Simulation summary

At the all-electron r2SCAN ΔSCF on r2SCAN+rVV10 geometries level, a C atom (bonded to H, N and C; one of 2 alike) of gaseous pyrrole (free molecule) shows a C 1s CLS relative to C coordinated to 4 H in an isolated CH4 molecule of -0.11 eV.
At the r2SCAN ΔSCF on r2SCAN+rVV10 geometries level, a C atom (bonded to 3 H and Si; one of 3 alike) of intact adsorbed SiMe3Cl on fluorinated wurtzite ZnO(10-10), with 11.9 F per nm² (coverage 0.75 per nm²) (remark: not checked against measurements; the surface is metastable, as it has a lower form; at best metastable, as a reacted form is lower; a bond of the surface opens) shows a C 1s BE shift referenced to C attached to 3 H and one Si in chlorotrimethylsilane vapor of 0.56 eV, an initial-state part of the C 1s shift relative to C bonded to 3 H and Si in gaseous SiMe3Cl of 1.40 eV and a ΔBE_FS(C 1s) vs. C bonded to 3 H and Si in gas-phase (CH3)3SiCl of -0.84 eV.
According to HSE06 ΔSCF on r2SCAN+rVV10 geometries, a C atom (in a molecule with no bond to the surface; bonded to O and 2 C; one of 2 alike) of intact adsorbed 2,2,6,6-tetramethyl-3,5-heptanedione (enol) on (0001) surface of β-Si3N4 with NH2 and NH coverages of 6.0 and 6.0 nm⁻² (coverage = 0.67/nm2) (remark: not checked against measurements; less sure, as electrons probably drifted into a level that the hole pulls down) has a core-level C 1s binding-energy shift (relative to C bonded to O and 2 C in gaseous Hthd, a mean over 2 such atoms) of -0.65 eV.
At the PBEsol ΔSCF on r2SCAN+rVV10 geometries level, a C atom (bonded to 3 H and C) of intact adsorbed RuCpEt(CO)2 on clean TiN(100) surface (coverage = 0.86/nm2) (remark: not checked against measurements; the hole is probably overscreened in this small cell) shows a core-level C 1s binding-energy shift (relative to C bonded to 3 H and C in gaseous RuCpEt(CO)2, after adding the adsorbate-free surface's work function) of -1.85 eV.